Formula; System; Theory; Remark; Result
a parallel bilayer of H-WTe2 on PtS2 sliding from AbC AbA to AbC BcB stacking; sites lettered from the bottom, anions in capitals, strained to a common lattice; LDA; not checked against measurements; "lattice constant a 3.496 Å; change in the potential step ΔV = V(vacuum above) − V(vacuum below) -90.3 mV; 2D switchable OOP polarization (half the absolute change in dipole moment per area) 0.400 pC/m; sliding barrier (out of AbC BcB stacking) 36.21 meV per unit cell; sliding barrier per area (out of AbC BcB stacking) 3.420 meV/Å²; sliding barrier (out of AbC AbA stacking) 16.76 meV per unit cell"
4L GaS (AbbA/CaaC/AbbA/BaaB); stacking listed bottom to top, anions in uppercase; optB86b-vdW; not checked against measurements; "in-plane lattice parameter a constrained to the monolayer value 3.592 Å; electrostatic potential step Δφ across the slab (vacuum above minus below) 0.3 mV; out-of-plane 2D polarization (positive upward) 0.003 pC/m"
a parallel bilayer of MoGe2N4 sliding from AbBcBbA BcCaCcB to AbBcBbA CaAbAaC stacking; sites lettered from the bottom, anions in capitals; LDA; not checked against measurements; "in-plane lattice parameter a constrained to the monolayer value 2.979 Å; change in the potential step ΔV = V(vacuum above) − V(vacuum below) -239.3 mV; 2D switchable OOP polarization (half the absolute change in dipole moment per area) 1.059 pC/m; barrier to relative in-plane translation of the layers 14.04 meV per unit cell; interlayer sliding barrier per unit area 1.828 meV/Å²; peak shear stress between the layers 536 MPa"
In₂SSe₂ monolayer, α-In₂Se₃ structure, sulfur-indium-selenium-indium-selenium from the bottom; optimized from a polar initial structure, lower metal tetrahedrally and upper metal octahedrally coordinated; LDA; "not checked against measurements; another form is lower than the polar one"; "lattice constant a 3.925 Å; vertical centre-to-centre distance between the highest and lowest atoms 6.60 Å; height of the central anion layer above the metals' mean position 0.416 Å; out-of-plane 2D polarization (positive upward) -10.08 pC/m; electric potential of the vacuum above relative to the vacuum below -1.139 V"
parallel bilayer of CdI2-type ZnBr2 sliding from AbC AbC to AbC BcA stacking; stacking listed bottom to top, anions in uppercase; rev-vdW-DF2; not checked against measurements; in-plane lattice parameter a constrained to the monolayer value 3.744 Å
bilayer of H-WSeTe (Se-W-Te from the bottom) sliding from AbA BaB to AbA CbC stacking; stacking listed bottom to top, anions in uppercase; r²SCAN+rVV10; -; in-plane lattice parameter a constrained to the monolayer value 3.419 Å
AbA-BcB-AbA-BcB-CaC-BcB-stacked 6L WSe₂; stacking listed bottom to top, anions in uppercase; rev-vdW-DF2; not checked against measurements; "in-plane lattice parameter a constrained to the monolayer value 3.299 Å; electrostatic potential step Δφ across the slab (vacuum above minus below) -53.3 mV; out-of-plane 2D polarization (positive upward) -0.472 pC/m"
bilayer of BiTeI (Te-Bi-I from the bottom) sliding from AbC AcB to AbC BaC stacking; stacking listed bottom to top, anions in uppercase; LDA; not checked against measurements; "in-plane lattice parameter a constrained to the monolayer value 4.281 Å; change in the potential step ΔV = V(vacuum above) − V(vacuum below) -61.1 mV; 2D switchable OOP polarization (half the absolute change in dipole moment per area) 0.271 pC/m; sliding barrier out of AbC BaC stacking 27.08 meV per unit cell; sliding barrier per unit area out of AbC BaC stacking 1.706 meV/Å²; sliding barrier out of AbC AcB stacking 22.05 meV per unit cell"